{"formula": "Zn3CdS2Te2", "sg": "Pm, No. 6", "case": "neutral antisite tellurium on the cadmium sublattice (Te(Cd)), 32-atom supercell, referenced to the pure elements", "xc": "r2SCAN+D3(BJ)", "formation enthalpy [eV]": 2.6}
{"formula": "Nb2AlScO8", "sg": "Cm, No. 8", "case": "neutral antisite aluminum on the niobium sublattice (Al(Nb)) (5-fold site), 36-atom supercell, referenced to the pure elements", "xc": "r²SCAN", "formation enthalpy [eV]": 4.9}
{"formula": "Sn2Cu2Au3Ag", "sg": "Pm, No. 6", "case": "neutral copper vacancy (V(Cu)) (next to 1 Ag, 3 Au, 2 Cu and 4 Sn), 32-atom supercell, referenced to the pure elements", "xc": "r²SCAN", "remark": "doubtful: it includes the strain energy of another functional's geometry", "formation enthalpy [eV]": 0.2}
{"formula": "BiLa4As2Te", "sg": "P2/m, No. 10", "case": "neutral arsenic vacancy (V(As)) (site 1 of 2), 32-atom supercell, referenced to the pure elements", "xc": "BEEF-vdW", "remark": "doubtful: it includes the strain energy of another functional's geometry", "formation enthalpy [eV]": 4.1}
{"formula": "RuCoSrGe2", "sg": "I-4m2, No. 119", "case": "neutral cobalt vacancy (V(Co)), 25-atom supercell, referenced to the pure elements", "xc": "BEEF-vdW", "remark": "doubtful: it includes the strain energy of another functional's geometry", "formation enthalpy [eV]": 1.2}
{"formula": "CoPSe", "sg": "P213", "case": "neutral Co-on-P antisite, 48-atom cell, from the pure elements", "xc": "PET-OMat-S (machine-learned potential)", "formation enthalpy [eV]": 2.8}
{"formula": "VCl3", "sg": "P-31m", "case": "neutral Cu interstitial, 24-atom cell, V-rich", "xc": "PET-OMat-S+D3(BJ) (machine-learned potential)", "formation enthalpy [eV]": 0.4}
{"formula": "Hf3Cu2Zn9", "sg": "C2/m", "case": "neutral O interstitial, 28-atom cell, from the pure elements", "xc": "r²SCAN", "remark": "doubtful", "formation enthalpy [eV]": -3.2}
{"formula": "In4Pd4Mg5", "sg": "P-1, No. 2", "case": "neutral antisite palladium on the indium sublattice (Pd(In)), 26-atom supercell, referenced to the pure elements", "xc": "HSE06", "remark": "doubtful: it includes the strain energy of another functional's geometry", "formation enthalpy [eV]": -0.4}
{"formula": "CdZn7S6Te2", "sg": "P3m1", "case": "neutral Zn interstitial, 48-atom cell, from the pure elements", "xc": "LDA", "remark": "doubtful: it includes the strain energy of another functional's geometry", "formation enthalpy [eV]": 1.9}
{"formula": "CuNiYSi2", "sg": "I-4m2, No. 119", "case": "neutral interstitial copper (Cu(i)), 25-atom supercell, referenced to the pure elements", "xc": "PBEsol", "formation enthalpy [eV]": 2.9}
{"formula": "SrY2Sn9", "sg": "P4/mmm", "case": "neutral Sn vacancy (site 3 of 4), 24-atom cell, from the pure elements", "xc": "BEEF-vdW", "remark": "doubtful: it includes the strain energy of another functional's geometry", "formation enthalpy [eV]": 0.6}
{"formula": "Li2BaNb2O7", "sg": "I4/mmm", "case": "neutral Nb-on-Li antisite, 24-atom cell, from the pure elements", "xc": "SevenNet-0+D3(BJ) (machine-learned potential)", "formation enthalpy [eV]": 1.4}
{"formula": "Al7GaN8", "sg": "Amm2, No. 38", "case": "neutral aluminum vacancy (V(Al)) (site 1 of 5), 48-atom supercell, referenced to the pure elements", "xc": "r²SCAN", "formation enthalpy [eV]": 8.6}
{"formula": "K2NaLiTe2", "sg": "P-4m2", "case": "neutral Na-on-Li antisite, 48-atom cell, from the pure elements", "xc": "r2SCAN+D3(BJ)-ATM", "formation enthalpy [eV]": 0.1}
{"formula": "Al6Ag6Ca", "sg": "C2/m, No. 12", "case": "neutral aluminum vacancy (V(Al)) (site 2 of 2), 26-atom supercell, referenced to the pure elements", "xc": "optPBE-vdW", "remark": "doubtful: it includes the strain energy of another functional's geometry", "formation enthalpy [eV]": 0.2}
{"formula": "Na2KSbCl6", "sg": "R3, No. 146", "case": "neutral chlorine vacancy (V(Cl)) (4-fold site), 30-atom supercell, referenced to the pure elements", "xc": "PET-OMat-S (machine-learned potential)", "formation enthalpy [eV]": 2.9}
{"formula": "BSF", "sg": "P21/m, No. 11", "case": "neutral boron vacancy (V(B)), 24-atom supercell, referenced to the pure elements", "xc": "r2SCAN+D3(BJ)", "formation enthalpy [eV]": 4.2}
{"formula": "TaZr3Se7Te", "sg": "Cm, No. 8", "case": "neutral interstitial tellurium (Te(i)), 36-atom supercell, referenced to the pure elements", "xc": "rVV10", "formation enthalpy [eV]": 2.7}
{"formula": "Ca3Ag4Al7", "sg": "P-1", "case": "neutral Ag vacancy (6-fold site), 28-atom cell, from the pure elements", "xc": "rMS-RPBEl", "remark": "doubtful: it includes the strain energy of another functional's geometry", "formation enthalpy [eV]": 1.2}
{"formula": "NiPdCo2", "sg": "I-4m2, No. 119", "case": "neutral cobalt vacancy (V(Co)) (site 2 of 2), 32-atom supercell, referenced to the pure elements", "xc": "PBEsol", "formation enthalpy [eV]": 1.5}
{"formula": "InZn2Pt9", "sg": "P4/mmm, No. 123", "case": "neutral platinum vacancy (V(Pt)) (site 2 of 4), 24-atom supercell, referenced to the pure elements", "xc": "PBEsol", "formation enthalpy [eV]": 1.5}
{"formula": "Pt12PdIn3", "sg": "P4/mmm", "case": "neutral In vacancy (site 1 of 2), 32-atom cell, from the pure elements", "xc": "PET-OMat-S (machine-learned potential)", "formation enthalpy [eV]": 2.6}
{"formula": "Ga4Al4As7Sb", "sg": "Cm", "case": "neutral Al vacancy (site 1 of 4), 32-atom cell, from the pure elements", "xc": "r2SCAN+rVV10", "remark": "doubtful: it includes the strain energy of another functional's geometry", "formation enthalpy [eV]": 4.1}
{"formula": "Al2In3NP4", "sg": "Cm, No. 8", "case": "neutral interstitial aluminum (Al(i)), 30-atom supercell, referenced to the pure elements", "xc": "PET-OMAD-S (machine-learned potential)", "formation enthalpy [eV]": 0.4}
{"formula": "BiSrNO5", "sg": "P1, No. 1", "case": "neutral oxygen vacancy (V(O)) (site 6 of 6), 32-atom supercell, referenced to the pure elements", "xc": "r²SCAN", "formation enthalpy [eV]": 1.3}
{"formula": "Zn2CdRb2S4", "sg": "C2/m, No. 12", "case": "neutral cadmium vacancy (V(Cd)), 36-atom supercell, referenced to the pure elements", "xc": "r²SCAN", "formation enthalpy [eV]": 3.7}
{"formula": "Zn8S3Se2Te3", "sg": "Pm, No. 6", "case": "neutral tellurium vacancy (V(Te)) (site 2 of 3), 32-atom supercell, referenced to the pure elements", "xc": "optB88-vdW", "remark": "doubtful: it includes the strain energy of another functional's geometry", "formation enthalpy [eV]": 2.0}
{"formula": "Mg2Y3", "sg": "P4/mmm", "case": "neutral Y-on-Mg antisite (site 1 of 2), 40-atom cell, Y-rich", "xc": "PBEsol", "formation enthalpy [eV]": 0.6}
{"formula": "Tl2Li5", "sg": "R-3m, No. 166", "case": "neutral lithium vacancy (V(Li)) (site 2 of 3), Li-rich environment, 28 atoms per supercell", "xc": "MACE-MPA-0 (machine-learned potential)", "formation enthalpy [eV]": 0.8}
{"formula": "CuAu11Sr", "sg": "P-1, No. 2", "case": "neutral gold vacancy (V(Au)) (next to 9 Au and 1 Cu), 26-atom supercell, referenced to the pure elements", "xc": "r²SCAN", "formation enthalpy [eV]": 0.7}
{"formula": "TaGaO4", "sg": "Pnc2, No. 30", "case": "neutral gallium vacancy (V(Ga)), 24-atom supercell, referenced to the pure elements", "xc": "PBEsol", "remark": "doubtful: the cell isn't fully relaxed", "formation enthalpy [eV]": 9.4}